Simulation summary

1. Y<sub>2</sub>MnCoSi<sub>2</sub> (P-4m2): DFT-r2SCAN average Bader volume of Y 16.9 Å^3, average Bader volume of Mn 12.9 Å^3, average Bader volume of Co 14.5 Å^3, average Bader volume of Si 24.5 Å^3